An Ag dopant on a Cu site in K5CuSb2 (No. 166) (substituted fraction x = 1/4) was studied in HSE06 (remark: doubtful: it includes the strain energy of another functional's geometry), where its energy of substitution equals -0.17 eV.